1. cubic PbCdCs₂Br₆ (Fm3̄m, #225), -1% (001) biaxial strain: PBE+D3(BJ) mean electron effective mass 0.26 m_e
2. YSc2AlN4 (I4/mmm), +3% uniaxial strain along [100], other dimensions held: PBEsol (remark: doubtful: the gap is so narrow that the bands may be inverted) mean electron effective mass 0.24 m_e
3. hexagonal Nb₃Al₃N₈ (P6̄, #174): PBE mean electron effective mass 0.89 m_e
4. monoclinic ZrRbCsBr₃I₃ (C2, #5): rSCAN (remark: doubtful) mean electron effective mass 1.35 m_e
5. monoclinic AlGaSc₂S₆ (Cm, #8): LDA mean electron effective mass 0.43 m_e
6. Mg2GeSiO6 (Cc), +1.5% shear strain between [100] and [010]: PBEsol mean electron effective mass 0.43 m_e
7. monoclinic Pb₂Sn₂SeTe₃ (Pm, #6): r2SCAN mean electron effective mass 0.19 m_e
8. monoclinic Mg₃N₂O₈ (P2₁/c, #14), +2% strain along [001], no Poisson relaxation: PBE+D3 mean electron effective mass 0.49 m_e
9. monoclinic ordered Cd₀.₅Hg₀.₅S (Cm, #8), uniaxially strained by -0.5% along [100]: GLLB-SC mean electron effective mass 0.10 m_e
10. Na2SnPbI6 (P4/mmm): PBEsol mean electron effective mass 0.10 m_e
11. orthorhombic Ti₂CaBaO₆ (Pmm2, #25): PBE (remark: doubtful) mean electron effective mass 0.72 m_e
12. orthorhombic SnGe₂C₃ (Imm2, #44): PBE (remark: doubtful) mean electron effective mass 0.31 m_e
13. ordered In₀.₅Ga₀.₅S, two-dimensional crystal, uniaxial strain of +1% parallel to the shortest primitive vector, no Poisson relaxation: PBEsol mean electron effective mass 0.24 m_e
14. rhombohedral InLiPI (R3m, #160): optB88-vdW mean electron effective mass 0.42 m_e
15. In3GaP4 (Cm), -1.5% biaxial strain in the (001) plane: PBE mean electron effective mass 0.07 m_e
16. trigonal TiGeSi₂O₈ (P3m1, #156): rSCAN (remark: doubtful) mean electron effective mass 4.96 m_e
17. orthorhombic NaGe₃P₃ (Pmc2₁, #26): PBE+D3 mean electron effective mass 0.40 m_e
18. PbSnAs2 (R3m): r2SCAN+D3(BJ) (remark: doubtful) mean electron effective mass 0.38 m_e
19. orthorhombic calcium carbonate (Pnma, #62), +2.4% (001) biaxial strain: SCAN mean electron effective mass 1.40 m_e
20. trigonal titanium dioxide (P3₂21, #154): mBJ mean electron effective mass 1.30 m_e; vs expt.: TiO2 (anatase, I41/amd): electron mass = 1 m_e (single crystal)
21. cubic cesium lead triiodide (Pm3̄m, #221): LDA mean electron effective mass 0.13 m_e
22. monoclinic Al₂GaInO₆ (Cm, #8), +1% biaxial (001) strain at constant perpendicular cell length: LDA mean electron effective mass 0.29 m_e
23. monoclinic CSi₂N₄ (P2₁/m, #11): PBE (remark: doubtful) mean electron effective mass 0.70 m_e
24. rhombohedral Mg₃PbSe₂Te₂ (R3m, #160): PBE mean electron effective mass 0.24 m_e
25. tetragonal Ta₂PbLi₂O₇ (I4/mmm, #139): r2SCAN mean electron effective mass 0.48 m_e
26. α-chromium(III) oxide, -0.5% (112̄0) biaxial strain: PBEsol (remark: doubtful: the result may have an error that comes from the set-up or the analysis) mean electron effective mass 1.62 m_e
27. monoclinic GeSn₃Si₂N₈ (C2, #5), +1.5% biaxial (001) strain at constant perpendicular cell length: PBEsol mean electron effective mass 0.19 m_e
28. tetragonal ZrHfPb₂O₆ (P4/mmm, #123), in the unit cell of Pb₂HfTiO₆: PBE mean electron effective mass 0.25 m_e
29. SnGe2Si3N8 (C2): PBEsol mean electron effective mass 0.31 m_e
30. TaNbO5 (Pm), +1.6% biaxial strain in the (001) plane, other dimensions held: PBEsol (remark: doubtful) mean electron effective mass 0.46 m_e
31. orthorhombic ordered Sc₀.₇₅In₀.₂₅N (Cmmm, #65): LDA mean electron effective mass 0.25 m_e
32. hexagonal La₂BeSb₂Te (P6̄m2, #187): rev-vdW-DF2 mean electron effective mass 0.53 m_e